Calculated properties

At the GGA-PBEsol level, marcasite FeS$_{2}$ in Pnnm (+2.4% uniaxial strain along [010]) shows a CBM effective mass of 1.47 m_e. According to MACE-MPA-0 (machine-learned potential), Rb$_{4}$In$_{4}$As$_{3}$P in P1 has a mean atomic volume of 33.5 Å^3/atom. At the r²SCAN level, LaHfAgN in Cmcm shows an electronic density of states near the Fermi level (within about 0.2 eV) of 0.387 states/eV per atom. According to PET-OMAD-S (machine-learned potential), In$_{2}$Ga$_{5}$P$_{5}$Sb$_{2}$ in R3m (at 1 GPa) has a mean atomic volume of 23.5 Å^3/atom. According to revTPSS, TaNb4VC3 in Cm (remark: doubtful: it includes the strain energy of another functional's geometry) has a formation energy of -0.58 eV per atom. At the OFR2 level, Ir$_{8}$Ni in I4/mmm shows a theoretical band-gap energy of 0.00 eV. At the MACE-MPA-0 (machine-learned potential) level, Sr$_{4}$Li$_{3}$AgTe$_{4}$F$_{4}$ in I$\bar{4}$2m (-3% uniaxial strain along [110], other dimensions held) shows a strain energy per atom of 5.815 meV per atom and a uniaxial stress (tension positive) of -2.795 GPa. According to WC, CuInGeS$_{4}$ in I$\bar{4}$ has a mean atomic volume of 21.8 Å^3/atom. According to r²SCAN, Ba$_{2}$IrAu in R3m (+1.2% biaxial strain in the (0001) plane) (remark: doubtful: the average over energy may be far from the value at the Fermi level itself, and can even change the other way) has an electronic density of states near the Fermi level (within about 0.2 eV) of 0.658 states/eV per atom. At the SCAN+rVV10 level, Cs$_{2}$AgBiCl$_{6}$ double perovskite in Fm$\bar{3}$m shows a directional harmonic mean hole mass ⟨1/m$_{h}$*⟩⁻¹ of 0.455 m_e. According to PBE0, Cd2Pb2Se3Te in P3m1 has a theoretical lowest direct bandgap of 1.955 eV and a median of the optical transition energies of 5.304 eV. According to LDA, Zr$_{4}$PbCdC$_{2}$ in P$\bar{6}$m2 (remark: doubtful: it includes the strain energy of another functional's geometry) has a formation energy of -0.69 eV per atom. At the HISS level, LaCoGe in P4/nmm (spins alternating (110) planes) (remark: doubtful: it includes the strain energy of another functional's geometry) shows an energy relative to the ferromagnetically initialized state of -28.10 meV per Co atom. At the r²SCAN level, Pt$_{7}$Ni in Fm$\bar{3}$m (no spin) shows an electronic density of states near the Fermi level (within about 0.4 eV) of 1.595 states/eV per atom. According to r2SCAN0, ScCuF$_{6}$ in R$\bar{3}$m has a largest atomic spin magnetic moment of 1.278 μB. At the r²SCAN level, YCr$_{2}$Si$_{2}$ in I4/mmm (+1% biaxial strain in the (001) plane) shows an electronic density of states near the Fermi level (within about 0.2 eV) of 0.413 states/eV per atom and a largest atomic spin magnetic moment of 2.617 μB. According to r²SCAN, fluorite-type SiO$_{2}$ has a formation energy of -1.71 eV per atom. In experiments on SiO2 (α-quartz, P3121), the formation enthalpy is -217.5 kcal/mol (rotating-bomb calorimetry). At the LDA level, LiAsO$_{2}$ in P4/nmm shows a theoretical band-gap energy of 0.83 eV. At the PET-OMat-S (machine-learned potential) level, Zn$_{2}$LaBiO$_{6}$ in R$\bar{3}$ (+5.4% shear strain between [11-20] and [1-100]) shows a strain energy per atom of 6.318 meV per atom and a τ$_{shear}$ of 2.684 GPa. According to SevenNet-l3i5 (machine-learned potential), B$_{6}$P$_{2}$AsSb$_{3}$ in P3m1 (remark: without LO-TO splitting) has a highest phonon wavenumber at q = 0 (without LO–TO splitting) of 749 cm⁻¹. According to GGA-PBEsol, RbNiO$_{6}$I in P312 (at 3 GPa) has a mean atomic volume of 14.5 Å^3/atom. At the GGA-PBEsol level, CaRhSe₃ in Cmcm (+2% (001) biaxial strain) shows a theoretical band-gap energy of 0.00 eV. According to LDA, MgCa in Pm-3m has an electronic density of states near the Fermi level (within about 0.2 eV) of 0.896 states/eV per atom, an isotropic shear modulus μ (Hill approximation) of 15.60 GPa, an isotropic Young's modulus in the Voigt–Reuss–Hill (VRH) scheme of 39.61 GPa, a C$_{11}$ of 37.20 GPa, a C$_{12}$ of 24.40 GPa and a C$_{44}$ of 27.88 GPa. According to r2SCAN0, MoGe$_{2}$ in P6$_{2}$22 (-1.5% biaxial strain in the (0001) plane) has a theoretical lowest direct bandgap of 1.587 eV, a strain energy per atom of 8.007 meV per atom and an average in-plane normal stress (+ tensile, − compressive) of -6.035 GPa.